{"compound": "HfVSi4", "space_group": "Amm2", "method": "DFT-PBE", "mean density of states in a window of roughly ±0.2 eV centred on EF [states/eV per atom]": 0.610}
{"compound": "rock-salt ScN", "space_group": "Fm-3m", "method": "revPBE", "mean density of states in a window of roughly ±0.2 eV centred on EF [states/eV per atom]": 0.021}
{"compound": "Ni3Fe", "space_group": "Pmmn", "system": "(100)-oriented surface, 8.0 Å thin film", "method": "DFT-PBEsol", "mean density of states in a window of roughly ±0.2 eV centred on EF [states/eV per atom]": 1.065, "spin polarization P close to the Fermi level [%]": -65.18, "highest spin magnetic moment among all atomic sites [Bohr magnetons]": 2.883}
{"compound": "TiO2", "system": "slab cut parallel to the (110) plane, thickness of about 12 Å, with substitution of the outermost O by Se", "method": "DFT-PBEsol", "mean density of states in a window of roughly ±0.2 eV centred on EF [states/eV per atom]": 0.475, "highest spin magnetic moment among all atomic sites [Bohr magnetons]": 0.131}